formula; space group; system; theory; remark; result
Ba5B4O10F2; C2/c; Si_B (site 2 of 2), 1/8 substitution; r2SCAN+D3(BJ)-ATM; -; "total magnetization of the cell 1 μ_B; maximum site-projected spin moment 0.089 μ_B"
CrHfCN; Cm; neutral C vacancy, 32-atom cell; r2SCAN meta-GGA; doubtful; "total magnetization of the cell 0.250 μ_B; maximum site-projected spin moment 2.678 μ_B"
In7NP6; Imm2; neutral V_In (site 3 of 4), calculated in a cell of 28 atoms; DFT (PBEsol); -; "total magnetization of the cell 0.905 μ_B; maximum site-projected spin moment 0.522 μ_B"
Ruddlesden–Popper Sr3Ti2O7; I4/mmm; K substituting for Sr (12-fold site), 1 in 6; LDA+U; -; "total magnetization of the cell 0.961 μ_B; maximum site-projected spin moment 0.163 μ_B"
Mn2CoAl; F-43m; Zr_Mn (next to 4 Co and 4 Mn), 1/16 substitution; r2SCAN+rVV10; -; "total magnetization of the cell 61 μ_B; maximum site-projected spin moment 3.735 μ_B"
CsNiBr3; P63/mmc; neutral Ni vacancy, 30-atom cell; r2SCAN meta-GGA; -; "total magnetization of the cell 8 μ_B; maximum site-projected spin moment 1.508 μ_B"
NaTaN2; I-42d; neutral Na vacancy, 32-atom cell; HSE06 hybrid DFT; -; total magnetization of the cell 1 μ_B
BaIrAlO6; P312; neutral Ba_i, calculated in a cell of 54 atoms; DFT-LDA; doubtful: a missing or small moment may come from starting with too little spin, or none; "total magnetization of the cell 0.000 μ_B; maximum site-projected spin moment 0.000 μ_B"
CuGaW2O8; C2/c; N substituting for O (next to 1 Cu and 2 W), 1 in 32; DFT (PBEsol); -; "total magnetization of the cell 1 μ_B; maximum site-projected spin moment 0.239 μ_B"
Cd2ZnS3; Cm; As_S (site 5 of 6), 1/18 substitution; DFT (PBEsol); doubtful; "total magnetization of the cell 0.344 μ_B; maximum site-projected spin moment 0.085 μ_B"
BiTaO4; P-1; Gd_Ta (site 1 of 2), 1/4 substitution; r2SCAN meta-GGA; -; "total magnetization of the cell 7 μ_B; maximum site-projected spin moment 6.885 μ_B"
MgY2HfO6; P21/c; P_O (site 3 of 3), 1/24 substitution; r2SCAN+D3(BJ)-ATM; -; "total magnetization of the cell 1 μ_B; maximum site-projected spin moment 0.468 μ_B"
FrRbMnF5; Pmmm; Fe_Mn, 1/4 substitution; r2SCAN meta-GGA; -; "total magnetization of the cell 1 μ_B; maximum site-projected spin moment 4.127 μ_B"
Fr2LiInCl6; Fm-3m; Zn_In, 1/4 substitution; r2SCAN meta-GGA; -; "total magnetization of the cell 1 μ_B; maximum site-projected spin moment 0.117 μ_B"
MnSn2SbO8; Cmmm; neutral Sb_Sn, calculated in a cell of 24 atoms; HSEsol; -; "total magnetization of the cell 8.963 μ_B; maximum site-projected spin moment 4.282 μ_B"
MoSn2O6; P42/mnm; F substituting for O (site 1 of 2), 1 in 24; DFT-LDA; doubtful: the moment doesn't fit the electron count, so bands are partly filled on this k-mesh; "total magnetization of the cell 6.525 μ_B; maximum site-projected spin moment 1.962 μ_B"
CoNiZnGe; F-43m; neutral V_Zn, calculated in a cell of 32 atoms; r2SCAN+rVV10; doubtful; total magnetization of the cell 10.43 μ_B
GaP; -; W_Ga, 1/16 substitution; TASK; -; "total magnetization of the cell 1 μ_B; maximum site-projected spin moment 0.718 μ_B"
K2Al2O3F2; C2/m; P_O (4-fold site), 1/12 substitution; DFT (PBEsol); -; "total magnetization of the cell 1 μ_B; maximum site-projected spin moment 0.418 μ_B"
ordered In0.2Ga0.8N; Imm2; neutral V_Ga (site 2 of 2), calculated in a cell of 30 atoms; r2SCAN+D4; -; "total magnetization of the cell 3 μ_B; maximum site-projected spin moment 0.665 μ_B"
ordered Rb0.5K2.5As; P3m1; neutral V_K (next to 3 As, 3 K and 3 Rb), calculated in a cell of 24 atoms; r2SCAN+D3(BJ)-ATM; -; "total magnetization of the cell 0.999 μ_B; maximum site-projected spin moment 0.226 μ_B"
CsK4CuO2Se; P4/mmm; N_O, 1/8 substitution; r2SCAN+D3(BJ); -; "total magnetization of the cell 1 μ_B; maximum site-projected spin moment 0.471 μ_B"
Y2CrMnO6; P21/c; neutral Mn-on-Y antisite, 40-atom cell; r2SCAN meta-GGA; not the ground state; "total magnetization of the cell 32 μ_B; maximum site-projected spin moment 4.305 μ_B"
Ga3PAs2; P3m1; Te substituting for P (site 2 of 2), 25% Te; r2SCAN meta-GGA; doubtful; "total magnetization of the cell 0.222 μ_B; maximum site-projected spin moment 0.042 μ_B"